With r2SCAN+rVV10, we obtain for the reaction BH3(g) → BH2* + H* (dissociative adsorption) at two bonded surface atoms (bare Si and bare Si) on otherwise hydrogen-covered silicon (110) surface (cell cross-section 1.25 nm² parallel to the surface) a ΔE$_{ZPE}$ of the product state, referenced to the separated reactants of 0.07 eV. With r2SCAN+rVV10, we obtain for the etch step (*Ge)(*GeH)(*Si)SiH + H(g) → (*Ge)(*GeH)SiH2 + *Si• (H• breaking the Si-Si back bond) on Si0.5Ge0.5(100)-(2×1), with one H on each dimer atom (at a site with one Si that starts bonded to H at 1.49, Si at 2.36, Ge at 2.40 and Ge at 2.45 Å, whose 2.36 Å bond breaks, 1.22 nm² cell) (remark: one random arrangement of the alloy) a vibrational zero-point correction to the product energy with respect to the infinitely separated reactants of 0.19 eV.